{"formula": "PZT 50/50", "sg": "P4/mmm", "xc": "GW (G0W0@HSE06)", "theoretical min. direct gap [eV]": 3.400, "50th-percentile optical transition energy [eV]": 7.689}
{"formula": "CaTiO3", "sg": "P4/mbm", "xc": "LDA", "enthalpy of formation [eV/atom]": -3.5, "experiment": "CaTiO3 (Pnma): formation enthalpy -1660 kJ/mol (298 K)"}
{"formula": "Co3GeTe4", "sg": "I-42m", "xc": "HSE06", "largest single-site spin moment (m_max) [μ_B]": 2.636}
{"formula": "Al₂Ti₂O₇ (aluminum titanium oxide)", "sg": "C2/c", "case": "P = 12 GPa", "xc": "r2SCAN", "distance from oxygen to the furthest atom in its first coordination sphere [Å]": 1.935, "change in cell volume [%]": -12.80}